{"formula": "TiSi2", "sg": "Fddd", "case": "Pt diffusion via vacancies, on Si's site, paired with a vacancy of Si, axes a < b < c, rich limits set by the pure elements or spontaneous vacancies, ignoring other compounds", "xc": "r2SCAN meta-GGA", "remark": "this method missed its lab check; an upper bound; diffusion in real samples may be far faster", "Ea for diffusion, equilibrium cv, Ti-rich [eV]": 1.90, "Ea for diffusion, equilibrium cv, Si-rich [eV]": 2.69}
{"formula": "amorphous In-Ga-Zn oxide (In:Ga:Zn = 2:1:3)", "case": "O atom (bonded to 2 In and 2 Zn; 3.32 Å from the defect) at interstitial H (charge +1; as a hydroxyl; nearest metals In at 2.3 Å, Zn at 2.5 Å, In at 2.6 Å, Zn at 3.0 Å and In at 3.1 Å)", "xc": "HSE06 on r2SCAN geometries", "remark": "such values missed their lab check; a learned potential made the glass", "¹⁷O QCC (C_Q) [MHz]": -2.08}
{"formula": "β-Si3N4(0001) with 6.0 NH2/nm² and 6.0 NH/nm²", "case": "band of the N-H stretch of hydrogen-bonded NH bonded to two Si (the higher in wavenumber of 2 such; one mode per cell) at the reacting site after the step N-H* + SiMe3Cl → N-SiMe2Cl* + CH4, 1.5 nm² cell", "xc": "rev-vdW-DF2", "remark": "the product may have lower forms", "average bond length for the stretching mode [Å]": 1.037}
{"formula": "beta-Ga2O3", "sg": "C2/m", "case": "interstitial Ga, net spin 0 μB at charge +3 and 1 μB at charge +2", "xc": "r2SCAN meta-GGA", "remark": "one charge is never the lowest (negative U); from an extrapolated curve; such values missed their lab check", "lattice relaxation energy in charge state +2, starting from the relaxed structure of charge state +3 [eV]": 1.16, "Huang–Rhys S of the final charge state +2 after a vertical transition at the geometry of charge state +3": 33}
{"formula": "reaction SiN(CH3)2(a) → N(CH3)2(a) + Si(a) on Mo3Si(110) (Si termination)", "xc": "harmonic transition-state theory on rev-vdW-DF2", "remark": "this method missed its lab check on barriers", "log10 kf(200 °C) in s⁻¹": 11.5, "log10 kf(300 °C) in s⁻¹": 11.9, "log10 kf(400 °C) in s⁻¹": 12.1, "log10 of the reverse rate constant in s⁻¹ at 300 °C, per site at unit coverages": 10.7}
{"formula": "perovskite SrHfO3 with 2 La substituting for Sr and 1 Sr vacancy per 8 formula units", "case": "lowest arrangement found, stress-free, space group Pm, pseudocubic axes a ≤ b ≤ c", "xc": "DFT-LDA", "remark": "not checked against measurements; includes local shifts around the defects", "mean Hf polar displacement ⟨ua⟩ [Å]": 0.010, "average polar displacement of Hf along b [Å]": 0.000, "avg. Hf polar shift ∥ c [Å]": 0.012, "polarization estimated from nominal ionic charges [μC/cm²]": 3.7}
{"formula": "hydrolysis of the Ga–N bond in the GaN cluster model Ga(OH)2(H2O)-NH2 by H2O in aqueous solution", "case": "3 further explicit waters, in pure water, hydrolysis", "xc": "r2SCAN-D4/SMD//B3LYP-D4", "remark": "this method missed its lab check; includes the metal's uptake of water; the metal may hold too few waters", "Gibbs free energy of the reactant complex relative to the separated reactants at 25 °C [kJ/mol]": 4.4, "relative Gibbs free energy of the Ga–N cleavage TS at 25 °C (separated reactants = 0) [kJ/mol]": 39.7, "product-complex free energy at 25 °C, referenced to the free reactants [kJ/mol]": 1.0}
{"formula": "clean (0001) surface of ruthenium", "case": "dichlorobis(cyclopentadienyl)hafnium adsorbed, 1.01 nm² cell, gas at 10 Pa", "xc": "transition-state theory on r2SCAN+rVV10", "log10 of the equilibrium fractional coverage by the intact molecule at 250 °C, ignoring reactions": 0.0}
{"formula": "monoclinic HfO2", "sg": "P21/c", "case": "Cu at the Hf position, net spin 2 μB at charge -1 and 1 μB at charge -2, in a metastable form at charge -2", "xc": "HISS", "remark": "the spin is unsure; such values missed their lab check", "photon energy of vertical emission on electron capture at charge -1, if radiative [eV]": 3.55, "vertical photoionisation energy for electron release from charge state -2 [eV]": 5.65}
{"formula": "an isolated pair of neutral Ti and Rb atoms", "case": "lowest electronic state found, classical scattering by the repulsive part of the potential, by centre-of-mass energy", "xc": "scalar-relativistic r2SCAN", "remark": "not checked against measurements", "elastic momentum-transfer cross section Qm at 100 eV [Å²]": 4.22, "elastic momentum-transfer cross section Qm at 300 eV [Å²]": 2.51, "elastic momentum-transfer cross section Qm at 1000 eV [Å²]": 1.27, "elastic momentum-transfer cross section Qm at 3000 eV [Å²]": 0.616}
{"formula": "pristine (100) facet of Cu", "case": "ordered monolayer of the thiol C10H5F17S (R-SH → RS* + ½ H2, R = 1H,1H,2H,2H-perfluorodecyl)", "xc": "rev-vdW-DF2", "remark": "not checked against measurements; without the metal adatoms that real thiolates bind; a small difference, which magnifies errors", "differential reaction energy per molecule from 2.25 to 2.63 molecules/nm² (negative = favorable) [eV]": -2.6, "differential reaction energy per molecule from 2.63 to 3.16 molecules/nm² (negative = favorable) [eV]": -1.7}
{"formula": "SiOCH, modeled as methylated amorphous SiO2 with 2.8 Si-CH3 and 1.4 OH per nm²", "case": "reaction O-[C4H12NSi]* + Hf(NMe2)4 → O-Hf(NMe2)3* + [C4H12NSi]NMe2 (Hf(NMe2)4 = tetrakis(dimethylamido)hafnium) at a full inhibitor layer of bis(dimethylamino)dimethylsilane (bound by SiMe2(NMe2)2 + H* → SiC4H12N* + C2H7N; 0.7 per nm²), 1.45 nm² cell, gas at 10 Pa", "xc": "transition-state theory on optB88-vdW//r2SCAN+rVV10", "remark": "not checked against measurements; one patch of a glass that a learned potential made; the slab may have a lower form; with estimated vibrations", "log10 of the net rate per site in s⁻¹ at 150 °C, ignoring competing reactions": -19.6, "log10 of the net rate per site in s⁻¹ at 250 °C, ignoring competing reactions": -16.9, "log10 of the net rate per site in s⁻¹ at 350 °C, ignoring competing reactions": -15.0}
{"formula": "S⁻ + Fe channel in DEA to gaseous FeS", "xc": "ωB97M-V//ωB97X-D3(BJ)", "remark": "not checked against measurements", "thermodynamic threshold (T = 0 K) [eV]": 0.89}
{"formula": "AlN (wurtzite), Ca content 33.3% and Ta content 16.7% of cation sites", "case": "stress-free, one quasi-random Al24Ca16Ta8N48 cell", "xc": "r2SCAN+rVV10", "remark": "not checked against measurements", "lattice parameter a [Å]": 3.422, "c lattice parameter [Å]": 5.104}
{"formula": "diamond (C)", "case": "N interstitial, charge -1, no free-carrier scattering, 1e20 defects/cm³", "xc": "PBEsol (partly with r2SCAN force constants) + T-matrix and Boltzmann transport", "remark": "the same calculation in r2SCAN missed its lab check on dopants that give free carriers; from a small supercell, whose images affect the defect strongly", "lattice thermal conductivity κL at 200 K [W m⁻¹ K⁻¹]": 1950, "lattice thermal conductivity κL at 400 K [W m⁻¹ K⁻¹]": 657, "lattice thermal conductivity κL at 600 K [W m⁻¹ K⁻¹]": 500}
{"formula": "W2 cluster adsorbed on monolayer MoSe2", "case": "lowest form found, unreacted with the surface", "xc": "HSE06+D3(BJ)//r2SCAN+rVV10", "remark": "the same calculation in r2SCAN+rVV10 missed its lab check; rests on an intact structure that is metastable against reacting with the surface", "binding energy per atom relative to isolated adatoms (positive = bound) [eV]": 1.14, "reaction energy for cluster(N) → cluster(N−1) + isolated adatom, all adsorbed [eV]": 2.28, "energy released per atom on forming the adsorbed cluster from free gas-phase atoms (positive if exothermic) [eV]": 2.92}
{"formula": "CH2NC(CH3)NC(ads) → CHNC(CH3)NC(ads) + H(ads) on CoSi(100) with mixed Co/Si termination", "xc": "optB88-vdW//rev-vdW-DF2", "remark": "the same calculation in rev-vdW-DF2 missed its lab check", "activation energy from the adsorbed reactant [eV]": 0.82}
{"formula": "pair of bare Cu(100) and, as its reference, amorphous SiO2 with 4.1 OH/nm²", "case": "initial uptake of MoOCl4 with no inhibitor, precursor at 10 Pa", "xc": "transition-state theory on optB88-vdW//r2SCAN+rVV10 (no better than guessing on published processes)", "remark": "r2SCAN+rVV10 missed its lab check on sticking probabilities; first steps on ideal surfaces, not a film's selectivity; one patch of a glass that a learned potential made; the slab has a lower form; this approach missed its lab check on selectivity; uptake on Cu(100) may be too high", "log10 of the Cu(100)/SiO2 uptake rate ratio at 250 °C": 1.1, "log10 of the Cu(100)/SiO2 uptake rate ratio at 400 °C": 1.9, "log10 of the Cu(100)/SiO2 uptake rate ratio at 550 °C": 2.2}
{"formula": "interstitial Al atom in phosphosilicate glass with P/Si ratio 1/8", "case": "charge +3, mean over cells' lowest sites", "xc": "r2SCAN meta-GGA", "remark": "this method missed its lab check; the glass is a bond-switching model", "distance from Al to its nearest neighbor [Å]": 1.75}
{"formula": "homogeneous gas reaction in which RhCl(PF3)2 oxidatively adds Si2H6 to afford Rh(SiH3)2Cl(PF3)2", "xc": "ωB97X-D3(BJ)", "entropy change from separated reactants to the transition state on the singlet potential energy surface at 298 K and 1 bar [J/(mol K)]": -182.8, "ZPE contribution to ΔH‡ relative to the separated reactants on the singlet surface [kJ/mol]": 4.5}
{"formula": "oxygen vacancy in amorphous indium–gallium–zinc oxide (In:Ga:Zn atomic ratio 1:4:1)", "case": "174-atom sample no. 3", "xc": "r2SCAN meta-GGA", "remark": "a learned potential made the glass; not checked against measurements; the RPA puts such levels lower in energy", "EC − ε(+2/0) with each charge state at its lowest-energy site [eV]": -0.06}
{"formula": "alpha-Al2O3", "sg": "R-3c", "case": "P on Al's site, charge +2, no free-carrier scattering, 1e20 defects/cm³, averaged over directions", "xc": "HSE06 (partly with r2SCAN force constants) + T-matrix and Boltzmann transport", "remark": "the same calculation in r2SCAN missed its lab check on dopants that give free carriers; the defect's scattering is probably a little low", "relative reduction in κph (300 K) [%]": 11, "excess thermal resistivity at 300 K [m K/kW]": 3.3}
{"formula": "bare Mo(110)", "case": "reaction MoO2(acac)2 → MoO(acac)2* + O* (MoO2(acac)2 = bis(acetylacetonato)dioxomolybdenum), 1.54 nm² cell, gas at 10 Pa", "xc": "transition-state theory on r2SCAN+rVV10", "remark": "this method missed its lab check on sticking probabilities; a higher saddle may lie on the way; a lower path may exist; a structure isn't fully relaxed; an unconfirmed saddle; other bonds change too; the adsorbed molecule has a nearly broken bond; with estimated vibrations", "log10 of the net rate per site in s⁻¹ at 150 °C, ignoring competing reactions": 4.2, "log10 of the net rate per site in s⁻¹ at 250 °C, ignoring competing reactions": 4.1, "log10 of the net rate per site in s⁻¹ at 350 °C, ignoring competing reactions": 4.1, "log10 of the net rate per site in s⁻¹ at 450 °C, ignoring competing reactions": 4.0}
{"formula": "activated complex through which ZnCl2 and Si2H6 exchange ligands in the gas phase to form ZnHCl and SiH3SiH2Cl", "case": "singlet path", "xc": "ωB97X-D3(BJ)", "interatomic distance R(Zn-Cl) of the cleaving bond [Å]": 2.33, "Mayer bond index of the breaking Zn···Cl bond": 0.53, "interatomic distance R(Si-H) of the cleaving bond [Å]": 1.76, "Mayer bond index of the breaking Si···H bond": 0.41, "incipient Zn–H bond distance [Å]": 1.65, "Mayer's bond order for the nascent zinc-hydrogen bond": 0.54}
{"formula": "layered hexagonal phase of GaN containing magnesium at 8.33% and zirconium at 8.33% of the cation sites, constrained to stay flat", "case": "stress-free, one quasi-random Ga40Mg4Zr4N48 cell", "xc": "r2SCAN+rVV10", "remark": "not checked against measurements", "energy above the wurtzite phase [meV per formula unit]": 338.6}
{"formula": "a-InGaZnO4 at a low density of 5.53 g/cm³", "case": "O atom (bonded to 1 In, 2 Ga and 1 Zn; to 1 In and 2 Ga without the defect; 3.09 Å from the defect) at interstitial H (charge -1; as a hydroxyl; nearest metals Ga at 2.4 Å, In at 2.8 Å, In at 2.8 Å, Ga at 2.9 Å and Zn at 2.9 Å)", "xc": "HSE06 on r2SCAN geometries", "remark": "such values missed their lab check; a learned potential made the glass; it may ionize in a larger cell; metals trap two of the electrons, and in HSE06 such forms are almost never as stable as charge +1; includes a lasting rearrangement of the glass", "¹⁷O QCC (C_Q) [MHz]": -3.36}
{"formula": "solid Hf(C12H26N2O2)(OiPr)2 (C12H26N2O2 has SMILES CN(CCN(C)CC(C)(C)[O-])CC(C)(C)[O-])", "case": "molecular crystal, space group P-1, 2 formula units per primitive cell, hypothetical packing copied from the Ti analogue", "xc": "PBE0-D4//rev-vdW-DF2", "remark": "the same calculation in rev-vdW-DF2 missed its lab check on differences between like compounds", "magnitude of the static lattice energy (vibrations neglected) [kJ/mol]": 101.7, "ΔH_sub(298 K) estimated as ΔE_static − 2RT [kJ/mol]": 96.7, "D4 dispersion contribution to the static sublimation energy [kJ/mol]": 116.1}
{"formula": "antipolar orthorhombic (Pbca) HfO2 with uncompensated vacancies on 1.56% of the O sites", "case": "clamped to the polar phase's (001) plane at -2% biaxial strain, in its own lowest orientation, Hf32O63 cell", "xc": "HSE06 on r2SCAN+rVV10 geometries", "remark": "not checked against measurements", "energy referenced to the polar Pca21 film [meV per formula unit]": -54.7}
{"formula": "bare Mo(110) versus methylated amorphous SiO2 (SiOCH model) with 2.8 Si-CH3 per nm² and 1.4 OH per nm²", "case": "initial uptake of MoCl5 after the inhibitor bis(dimethylamino)dimethylsilane (100 Pa; a layer with a one-molecule gap in each cell wherever it stays, which leaves SiOCH with none), precursor at 10 Pa", "xc": "transition-state theory on r2SCAN+rVV10 (no better than guessing on published processes)", "remark": "this method missed its lab check on sticking probabilities; first steps on ideal surfaces, not a film's selectivity; one patch of a glass that a learned potential made; the slab may have a lower form; this approach missed its lab check on selectivity; uptake on Mo(110) is rough", "log10 of the Mo(110)/SiOCH uptake rate ratio at 250 °C": 3.3, "log10 of the Mo(110)/SiOCH uptake rate ratio at 400 °C": 3.7, "log10 of the Mo(110)/SiOCH uptake rate ratio at 550 °C": 3.9}
{"formula": "gas-phase unimolecular decomposition of the SbOBr3 cation to SbBr3 + O⁺", "xc": "ωB97M-V//ωB97X-D3(BJ)", "remark": "not checked against measurements", "dissociation energy D_0 [eV]": 6.35}
{"formula": "dissociation of [Co(C2H5O7P2)(H2O)4]⁻ into [Co(C2H4O7P2)(H2O)4]²⁻ and H⁺ in water", "case": "ligand, in any protonation state: 1-hydroxyethane-1,1-diphosphonate", "xc": "PBE0-D3(BJ)/SMD//B3LYP-D4 with no outer waters and a literature proton hydration energy", "remark": "the same calculation in ωB97M-V/SMD missed its lab check; the method's mean absolute error on like measurements is 4.1 log units", "ionisation constant pKa at 25 °C": 11.8}
{"formula": "β-NiAl", "case": "Y at the Al position", "xc": "r2SCAN meta-GGA", "remark": "not checked against measurements", "relaxation volume [Å3]": 14.8, "formation energy sensitivity to equibiaxial tensile strain in the (001) plane, ∂E_form/∂ε [meV/%]": -117, "formation energy change per unit tensile strain under [100] uniaxial stress [meV/%]": -36}